Compound, Space group, Functional, Result
HfTiZn, I4mm, r²SCAN, mean Bader basin volume (Hf) 20.3 Å³; mean Bader basin volume (Ti) 13.2 Å³; mean Bader basin volume (Zn) 20.0 Å³
Cu6MgOF11, P1, r²SCAN+U, mean Bader basin volume (Cu) 10.3 Å³; mean Bader basin volume (Mg) 4.4 Å³; mean Bader basin volume (O) 11.7 Å³; mean Bader basin volume (F) 12.8 Å³
AgBr9Mn2Rb3, P-3m1, r²SCAN+U+rVV10, mean Bader basin volume (Rb) 29.4 Å³; mean Bader basin volume (Ag) 17.5 Å³; mean Bader basin volume (Mn) 11.5 Å³; mean Bader basin volume (Br) 35.8 Å³
MgRh4Ir, C2/m, r²SCAN, mean Bader basin volume (Mg) 5.1 Å³; mean Bader basin volume (Rh) 16.1 Å³; mean Bader basin volume (Ir) 15.3 Å³
Br6Hg3U, Pnnm, r²SCAN+rVV10, mean Bader basin volume (Hg) 32.6 Å³; mean Bader basin volume (U) 18.5 Å³; mean Bader basin volume (Br) 38.0 Å³
tavorite FFeLiO4S, P-1, r²SCAN+U, mean Bader basin volume (Li) 3.3 Å³; mean Bader basin volume (Fe) 9.6 Å³; mean Bader basin volume (S) 3.4 Å³; mean Bader basin volume (O) 15.2 Å³; mean Bader basin volume (F) 14.1 Å³
C2Hf3N, P-3m1, r²SCAN, mean Bader basin volume (Hf) 11.0 Å³; mean Bader basin volume (C) 13.7 Å³; mean Bader basin volume (N) 12.9 Å³
Cu3O11V2, C2/m, r²SCAN, mean Bader basin volume (Cu) 8.8 Å³; mean Bader basin volume (V) 7.8 Å³; mean Bader basin volume (O) 14.6 Å³
C8H7BrN2, P21/c, r²SCAN+rVV10, mean Bader basin volume (C) 9.9 Å³; mean Bader basin volume (H) 6.7 Å³; mean Bader basin volume (N) 13.5 Å³; mean Bader basin volume (Br) 35.7 Å³
CrGaPt6, P4/mmm, r²SCAN, mean Bader basin volume (Cr) 9.4 Å³; mean Bader basin volume (Pt) 16.6 Å³; mean Bader basin volume (Ga) 10.3 Å³
BiMg4RbSb2, P4/mmm, r²SCAN+rVV10, mean Bader basin volume (Rb) 32.3 Å³; mean Bader basin volume (Mg) 8.1 Å³; mean Bader basin volume (Bi) 59.4 Å³; mean Bader basin volume (Sb) 63.6 Å³
CuGaIn, Pmmm, r²SCAN, mean Bader basin volume (Cu) 14.1 Å³; mean Bader basin volume (In) 21.6 Å³; mean Bader basin volume (Ga) 18.0 Å³